Simulation summary

CaCu$_2$Ge$_2$ [P4/nmm, tetragonal] was studied in r2SCAN, where its average volume of calcium atoms by Bader partitioning equals 13.6 Å3, its average volume of copper atoms by Bader partitioning equals 15.7 Å3 and its average volume of germanium atoms by Bader partitioning equals 20.6 Å3.
Cu5Au2Al2 [C2/m] was studied in r2SCAN, where its average volume of copper atoms by Bader partitioning equals 13.2 Å3, its average volume of gold atoms by Bader partitioning equals 21.3 Å3 and its average volume of aluminum atoms by Bader partitioning equals 7.7 Å3.
Within r2SCAN, Mg2Rh4InGe [P4/mmm] is found to have an average volume of magnesium atoms by Bader partitioning of 5.0 Å3, an average volume of rhodium atoms by Bader partitioning of 19.5 Å3, an average volume of indium atoms by Bader partitioning of 15.6 Å3 and an average volume of germanium atoms by Bader partitioning of 13.8 Å3.
Within r2SCAN+rVV10, C$_{14}$H$_{11}$NO$_4$ [C2/c, monoclinic] is found to have an average volume of carbon atoms by Bader partitioning of 9.8 Å3, an average volume of hydrogen atoms by Bader partitioning of 4.9 Å3, an average volume of oxygen atoms by Bader partitioning of 16.9 Å3 and an average volume of nitrogen atoms by Bader partitioning of 13.6 Å3.
Within r2SCAN, Li$_2$U$_4$W$_4$O$_{25}$ [C2/c, monoclinic] is found to have an average volume of lithium atoms by Bader partitioning of 3.4 Å3, an average volume of uranium atoms by Bader partitioning of 14.5 Å3, an average volume of tungsten atoms by Bader partitioning of 9.4 Å3 and an average volume of oxygen atoms by Bader partitioning of 15.5 Å3.
NiPt(NH3)4(C2O4)2·4H2O [I222] was studied in r2SCAN+U+rVV10, where its average volume of nitrogen atoms by Bader partitioning equals 14.9 Å3, its average volume of hydrogen atoms by Bader partitioning equals 2.5 Å3, its average volume of nickel atoms by Bader partitioning equals 8.7 Å3, its average volume of platinum atoms by Bader partitioning equals 24.5 Å3, its average volume of carbon atoms by Bader partitioning equals 5.3 Å3 and its average volume of oxygen atoms by Bader partitioning equals 17.4 Å3.
Sr$_2$Au$_8$Bi [C2/m, monoclinic] was studied in r2SCAN, where its average volume of strontium atoms by Bader partitioning equals 17.6 Å3, its average volume of gold atoms by Bader partitioning equals 23.5 Å3 and its average volume of bismuth atoms by Bader partitioning equals 22.7 Å3.
Within r2SCAN+rVV10, Ba$_4$SbN [C2/c, monoclinic] is found to have an average volume of barium atoms by Bader partitioning of 47.7 Å3, an average volume of antimony atoms by Bader partitioning of 61.5 Å3 and an average volume of nitrogen atoms by Bader partitioning of 24.3 Å3.
CoZnSb [F$\bar{4}$3m, cubic] was studied in r2SCAN, where its average volume of cobalt atoms by Bader partitioning equals 13.6 Å3, its average volume of zinc atoms by Bader partitioning equals 13.5 Å3 and its average volume of antimony atoms by Bader partitioning equals 22.8 Å3.
Ag$_2$InAl [Pmm2, orthorhombic] was studied in r2SCAN, where its average volume of silver atoms by Bader partitioning equals 19.7 Å3, its average volume of indium atoms by Bader partitioning equals 20.1 Å3 and its average volume of aluminum atoms by Bader partitioning equals 14.2 Å3.
Mg$_4$NiRh [P4/mmm, tetragonal] was studied in r2SCAN, where its average volume of magnesium atoms by Bader partitioning equals 7.2 Å3, its average volume of nickel atoms by Bader partitioning equals 35.0 Å3 and its average volume of rhodium atoms by Bader partitioning equals 36.8 Å3.
Ag$_5$AlF$_8$ [I$\bar{4}$, tetragonal] was studied in r2SCAN, where its average volume of silver atoms by Bader partitioning equals 21.1 Å3, its average volume of aluminum atoms by Bader partitioning equals 3.5 Å3 and its average volume of fluorine atoms by Bader partitioning equals 13.9 Å3.
AuSbF6 [P-1] was studied in r2SCAN, where its average volume of gold atoms by Bader partitioning equals 29.0 Å3, its average volume of antimony atoms by Bader partitioning equals 8.3 Å3 and its average volume of fluorine atoms by Bader partitioning equals 15.3 Å3.
Sc3AuSi3 [C2/m] was studied in r2SCAN, where its average volume of scandium atoms by Bader partitioning equals 11.7 Å3, its average volume of gold atoms by Bader partitioning equals 24.3 Å3 and its average volume of silicon atoms by Bader partitioning equals 22.0 Å3.
Y$_3$Cu$_2$In$_9$ [Immm, orthorhombic] was studied in r2SCAN, where its average volume of yttrium atoms by Bader partitioning equals 18.4 Å3, its average volume of copper atoms by Bader partitioning equals 17.7 Å3 and its average volume of indium atoms by Bader partitioning equals 25.8 Å3.
Within r2SCAN+rVV10, Cs$_2$HgF [C2/m, monoclinic] is found to have an average volume of cesium atoms by Bader partitioning of 42.0 Å3, an average volume of mercury atoms by Bader partitioning of 47.7 Å3 and an average volume of fluorine atoms by Bader partitioning of 19.2 Å3.